Computed values

compound  symmetry  functional  density of states within about 0.2 eV of the Fermi level [states/eV per atom]  mean Fermi velocity [10⁵ m/s]
rock-salt CdTe  Fm-3m  DFT (r2SCAN)  0.334  5.094
GaBAsSb  R3m, #160  DFT (LDA)  0.363  8.960